Task: estimate the r2SCAN result for Gd₂O₃ [R3̄c].
Answer: mass per unit volume 7.87 g cm⁻³, energy relative to the most stable decomposition products 49 meV/atom and cohesion energy 6.99 eV/atom
Experimentally, Gd2O3 (cubic, Ia-3) has a density of 7.41 g/cm³.

Task: estimate the r2SCAN result for ordered Mg₀.₅Zn₀.₅Cu [Fm3̄m].
Answer: ΔEf -0.09 eV/atom

Q: What does HSE06 give for hexagonal TiBaO₃?
A: The ε∞ is 4.96, the frequency of the lowest-lying optic mode at the zone centre is -136 cm^-1 and the wavenumber of the highest vibrational mode at the Brillouin zone center with TO–LO splitting is 795 cm^-1.
Experiment gives TiBaO3 (P4mm) an electronic permittivity of 5.76 (approximate, square of visible refractive index 2.4).

Task: estimate the HSE06 result for Rh₂TeO₆ [P4₂/mnm].
Answer: theoretical VBM–CBM gap 1.48 eV